Calculated properties

HSE06-D3(BJ)//r2SCAN+rVV10 gives the reaction Cl* + H* → HCl(g) (recombinative desorption) at the two atoms of one dimer (Si-Cl and Si-H) on otherwise clean Si(001)-2×1 under +1.5% in-plane strain (2.44 nm² surface cell) (remark: not checked against measurements) a reaction energy including product desorption of 2.86 eV, a reaction energy ΔE before by-product desorption, products adsorbed of 2.76 eV and an E_des (product) of 0.10 eV.

ωB97M-V/SMD//B3LYP-D4 with no outer waters predicts that the aqueous-phase conversion of [Fe(H₂O)₆]³⁺ to [Fe(C₆H₅O₃)(H₂O)₄]²⁺ by uptake of C₆H₅O₃⁻ and loss of 2 H₂O (ligand, in any protonation state: maltolate) (remark: this method missed its lab check; the method's mean absolute error on like measurements is 8.1 log units) has a log10 of the association constant at 25 °C of 29.4 and a standard Gibbs free energy change for the reaction at 25 °C of -167.7 kJ mol⁻¹.

rev-vdW-DF2 predicts that H atom transfer from adsorbed AlH(CH₃)Br to the Al-terminated Al₃Ti(110) surface, leaving Al(CH₃)Br* (remark: this method missed its lab check) has an intrinsic activation energy of the surface step, from the adsorbed reactant of 0.16 eV and an ETS relative to the gas-phase reactant of -1.69 eV.

CCSD(T)//ωB97X-D3(BJ) predicts that the gas-phase dissociation SeCl(OEt) → Se(OEt) + Cl (remark: not checked against measurements) has a bond dissociation energy at 0 K of 2.63 eV.